Computed values

Within PBE0-D3(BJ)/SMD//B3LYP-D4 with 12 explicit outer waters, the aqueous equilibrium [Fe(C2H3N3)(H2O)5]³⁺ ⇌ [Fe(C2H3N3)(OH)(H2O)4]²⁺ + H⁺ (ligand, in any protonation state: 1,2,4-triazole) (remark: the same calculation in ωB97M-V/SMD missed its lab check; the method's mean absolute error on like measurements is 2.2 log units) is found to have a pKa at 25 °C of 1.3.
the acid dissociation [Ru(NO3)(H2O)5]²⁺ ⇌ [Ru(NO3)(OH)(H2O)4]⁺ + H⁺ in water (ligand, in any protonation state: nitrate) was studied in ωB97M-V/SMD//B3LYP-D4 with no outer waters and a literature proton hydration energy (remark: this method missed its lab check; the method's mean absolute error on like measurements is 4.1 log units; a structure keeps a stray imaginary mode), where its pKa at 25 °C equals -4.6 and its standard Gibbs energy of reaction at 25 °C equals -26.1 kJ/mol.
Within ωB97M-V/C-PCM//B3LYP-D4 with no outer waters and a literature proton hydration energy, the acid dissociation [MnF(H2O)5]²⁺ ⇌ [MnF(OH)(H2O)4]⁺ + H⁺ in water (remark: the same calculation in ωB97M-V/SMD missed its lab check) is found to have a pKa at 25 °C of -12.3.
Within PBE0-D3(BJ)/SMD//B3LYP-D4 with no outer waters and a literature proton hydration energy, the aqueous equilibrium [Fe(C4H5O6)(H2O)4]²⁺ ⇌ [Fe(C4H4O6)(H2O)4]⁺ + H⁺ (ligand, in any protonation state: L-tartrate) (remark: the same calculation in ωB97M-V/SMD missed its lab check; the method's mean absolute error on like measurements is 4.1 log units) is found to have a pKa at 25 °C of -5.6.
Within ωB97M-V/SMD//B3LYP-D4 with no outer waters and a literature proton hydration energy, the aqueous equilibrium [MoF6(OH)]⁻ ⇌ [MoOF6]²⁻ + H⁺ (remark: this method missed its lab check; the method's mean absolute error on like measurements is 4.1 log units) is found to have a pKa at 25 °C of -14.3 and a standard Gibbs energy of reaction at 25 °C of -81.9 kJ/mol.
Within ωB97M-V/SMD//B3LYP-D4 with no outer waters and a literature proton hydration energy, the acid dissociation [Ru(NH3)4(H2O)2]²⁺ ⇌ [Ru(NH3)4(OH)(H2O)]⁺ + H⁺ in water (remark: this method missed its lab check; the method's mean absolute error on like measurements is 4.1 log units) is found to have a pKa at 25 °C of 13.4 and a standard Gibbs energy of reaction at 25 °C of 76.6 kJ/mol.
Within PBE0-D3(BJ)/SMD//B3LYP-D4 with 12 explicit outer waters, the aqueous-phase conversion of [VO2(C3H4O4)(H2O)3]⁺ to [VO(C3H2O4)(OH)(H2O)2] with release of H2O and H⁺ (ligand, in any protonation state: malonate) (remark: the same calculation in ωB97M-V/SMD missed its lab check; the method's mean absolute error on like measurements is 2.2 log units) is found to have a pKa at 25 °C of -6.7.
Within ωB97M-V/SMD//B3LYP-D4 with 12 explicit outer waters, the acid dissociation C3H8NO2⁺ ⇌ C3H7NO2 + H⁺ in water (ligand, in any protonation state: β-alaninate) (remark: the method's mean absolute error on like measurements is 1.1 log units) is found to have a pKa at 25 °C of 2.1 and a standard Gibbs energy of reaction at 25 °C of 12.1 kJ/mol.
the formation of the [WO2F3(H2O)]⁻ anion by H⁺ release from aqueous [WOF3(OH)(H2O)] was studied in ωB97M-V/SMD//B3LYP-D4 with no outer waters and a literature proton hydration energy (remark: this method missed its lab check; the method's mean absolute error on like measurements is 4.1 log units), where its pKa at 25 °C equals -5.1 and its standard Gibbs energy of reaction at 25 °C equals -29.0 kJ/mol.
Within ωB97M-V/C-PCM//B3LYP-D4 with no outer waters and a literature proton hydration energy, the aqueous equilibrium [Ti(H3SiO4)(OH)(H2O)4]²⁺ ⇌ [Ti(H3SiO4)(OH)2(H2O)3]⁺ + H⁺ (ligand, in any protonation state: silicate) (remark: the same calculation in ωB97M-V/SMD missed its lab check) is found to have a pKa at 25 °C of -12.0.
the acid ionization reaction C5H8NO4⁻(aq) ⇌ H⁺(aq) + C5H7NO4²⁻(aq) (ligand, in any protonation state: L-glutamate) was studied in LC-ωPBE-D3(BJ)/SMD//B3LYP-D4 with no outer waters and a literature proton hydration energy (remark: the same calculation in ωB97M-V/SMD missed its lab check; the method's mean absolute error on like measurements is 3.8 log units), where its pKa at 25 °C equals 16.4.
the formation of the [Zn(C6H5O7)(H2O)3]⁻ anion by H⁺ release from aqueous [Zn(C6H6O7)(H2O)3] (ligand, in any protonation state: citrate) was studied in LC-ωPBE-D3(BJ)/SMD//B3LYP-D4 with no outer waters and a literature proton hydration energy (remark: the same calculation in ωB97M-V/SMD missed its lab check; the method's mean absolute error on like measurements is 4.1 log units), where its pKa at 25 °C equals 3.8.
the acid dissociation C6H6NO2⁺ ⇌ C6H5NO2 + H⁺ in water (ligand, in any protonation state: picolinate) was studied in PBE0-D3(BJ)/SMD//B3LYP-D4 with no outer waters and a literature proton hydration energy (remark: the same calculation in ωB97M-V/SMD missed its lab check; the method's mean absolute error on like measurements is 3.8 log units), where its pKa at 25 °C equals 0.4.
the formation of the [MoOCl(OH)3(H2O)]⁻ anion by H⁺ release from aqueous [MoOCl(OH)2(H2O)2] was studied in ωB97M-V/SMD//B3LYP-D4 with no outer waters and a literature proton hydration energy (remark: this method missed its lab check; the method's mean absolute error on like measurements is 4.1 log units), where its pKa at 25 °C equals 1.8 and its standard Gibbs energy of reaction at 25 °C equals 10.2 kJ/mol.
Within ωB97M-V/SMD//B3LYP-D4 with 12 explicit outer waters plus a DLPNO-CCSD(T) correction found without them, the formation of the [CoF3(OH)(H2O)2]⁻ anion by H⁺ release from aqueous [CoF3(H2O)3] (remark: the same calculation in ωB97M-V/SMD missed its lab check; the method's mean absolute error on like measurements is 1.9 log units; a species may have a lower form; a structure keeps a stray imaginary mode) is found to have a pKa at 25 °C of 8.6.
Within r2SCAN-D4/SMD//B3LYP-D4 with no outer waters and a literature proton hydration energy, the aqueous equilibrium [Cu(NH3)(H2O)2]⁺ ⇌ [Cu(NH3)(OH)] + H2O + H⁺ (remark: the same calculation in ωB97M-V/SMD missed its lab check; the method's mean absolute error on like measurements is 4.0 log units) is found to have a pKa at 25 °C of 6.5.